According to VASP (PBEsol), ZnTe containing 10^20.3 P atoms/cm³, grown at 1000 °C and anion richness 1 (0 = anion-poor, 1 = anion-rich) has a log10 of the holes per cm³ of 20.30, a log10 of the compensating charge per cm³ of 17.02 and a supersaturation of 0.331 eV.
According to VASP (PBEsol), WSe2 containing 10^20 Ta atoms/cm³, grown at 1100 °C and anion richness 0.3 (0 = anion-poor, 1 = anion-rich) has a log10 of the holes per cm³ of 20.00, an acceptor level of 0.0789 eV, a log10 of the solubility per cm³ of 21.21 and a supersaturation of -0.751 eV.
According to our DFT code (r2SCAN), a crystal of GaAs with magnesium doping of 10^16.4 per cm³, thermally annealed at 400 °C following 500 °C growth at anion share 0.2 under hydrogen at 10^−1 bar has a log10 of the holes per cm³ of 16.39 and a supersaturation of -0.447 eV.
At the HSE (33% exact exchange) defect energies in mass action level, SnSe containing 10^19.95 Na atoms/cm³, grown at 500 °C and anion richness 0.98 (0 = anion-poor, 1 = anion-rich) shows a log10 of the holes per cm³ of 19.95, a log10 of the compensating charge per cm³ of 17 and a supersaturation of 0.118 eV.
According to VASP (PBEsol with hybrid band edges), SiGe:Ga (12% Ge, N_Ga = 10^20 cm⁻³, T_growth = 600 °C) has a log10 of the holes per cm³ of 20.00, an acceptor level of 0.0389 eV and a supersaturation of 0.432 eV.
At the DFT code (r2SCAN) level, SnS containing 10^19.11 Na atoms/cm³, grown at 420 °C and anion richness 1 (0 = anion-poor, 1 = anion-rich) shows a log10 of the holes per cm³ of 19.86, an acceptor level of 0.00141 eV, a log10 of the compensating charge per cm³ of 12.21 and a supersaturation of -0.288 eV.
At the VASP (PBEsol with hybrid band edges) level, a crystal of GaAs with beryllium doping of 10^17.23 per cm³, thermally annealed at 550 °C following 650 °C growth at anion share 0.57 under hydrogen at 10^−1 bar shows a log10 of the holes per cm³ of 17.20, an acceptor level of 0.0202 eV, a log10 of the compensating charge per cm³ of 13.25 and a supersaturation of -0.951 eV.
According to VASP (PBEsol), SiGe:Ga (40% Ge, N_Ga = 10^19.63 cm⁻³, T_growth = 900 °C) has a log10 of the holes per cm³ of 19.63, an acceptor level of 0.0249 eV and a supersaturation of -0.361 eV.